According to PET-OMat-S (machine-learned potential), ordered Zr0.5Hf0.5Se2 (space group #123) has a ΔH_f of -0.98 eV/atom. At the DFT-PBE level, ordered HgSe0.4Te0.6 (space group #8) (remark: doubtful: it includes the strain energy of another functional's geometry) shows a ΔH_f of -0.21 eV/atom. According to DFT (r2SCAN), Ba2TiPbO6 (space group #123) has a ΔH_f of -2.63 eV/atom. According to PET-OMat-S (machine-learned potential), MnCo8Ni (space group #156) has a ΔH_f of 0.01 eV/atom. At the SevenNet-l3i5 (machine-learned potential) level, TaNb2N3 (space group #12) shows a ΔH_f of -0.93 eV/atom. At the DFT-PBEsol level, GaAlNSb (space group #156) shows a ΔH_f of -0.13 eV/atom. According to PET-OMAD-S (machine-learned potential), ordered CdGe0.5Si0.5N2 (space group #4) has a ΔH_f of -0.39 eV/atom. At the DFT-PBEsol level, TaMo2N3 (space group #187) shows a ΔH_f of -0.80 eV/atom. At the DFT (r2SCAN) level, LiPbP (space group #131) shows a ΔH_f of -0.20 eV/atom. According to DFT (r2SCAN), Al2PCl (space group Pmn21) (remark: doubtful: it includes the strain energy of another functional's geometry) has a ΔH_f of -0.71 eV/atom. At the DFT-PBE level, ordered Mg0.5Cd0.5Co2O4 (space group #216) shows a ΔH_f of -1.30 eV/atom. At the DFT-PBEsol level, ordered CsAgBr1.5Cl1.5 (space group #42) shows a ΔH_f of -1.12 eV/atom. At the PET-OMat-S (machine-learned potential) level, SnC4 (space group #160) shows a ΔH_f of 1.31 eV/atom. According to r²SCAN+rVV10, MoNi (space group #123) has a ΔH_f of 0.06 eV/atom. According to PW91, CaZn3O4 (space group #25) (remark: doubtful: it includes the strain energy of another functional's geometry) has a ΔH_f of -1.78 eV/atom. At the DFT (LDA) level, VNbO4 (space group #65) (remark: doubtful: it includes the strain energy of another functional's geometry) shows a ΔH_f of -2.93 eV/atom. At the DFT-PBE level, CoPtGeSi (space group #31) (remark: doubtful: it includes the strain energy of another functional's geometry) shows a ΔH_f of -0.41 eV/atom. At the PET-MAD-S 1.6 (machine-learned potential) level, Si7C3Ge4 (space group #160) shows a ΔH_f of 0.29 eV/atom. At the DFT (LDA) level, CdSnO2 (space group Cmc21) (remark: doubtful: it relaxed to a cell whose proportions differ from the given one's by over 8%) shows a ΔH_f of -1.40 eV/atom. According to MACE-MPA-0 (machine-learned potential), Lu2AlGaO6 (space group Cm) has a ΔH_f of -3.06 eV/atom. At the PET-MAD-S 1.6 (machine-learned potential) level, ScB3N4 (space group Cm) shows a ΔH_f of -1.11 eV/atom. At the PBEsol+D3(BJ) level, AgHg2GaS4 (space group Pmn21) (remark: doubtful: it includes the strain energy of another functional's geometry) shows a ΔH_f of -0.40 eV/atom. Experiment gives SiC (β, cubic, F-43m) a formation enthalpy of -65.3 kJ/mol (298 K). At the PET-OMAD-S (machine-learned potential) level, 14H-SiC shows a ΔH_f of -0.27 eV/atom. At the RPBE level, B3AlP4 (space group #115) (remark: doubtful: it includes the strain energy of another functional's geometry) shows a ΔH_f of -0.28 eV/atom.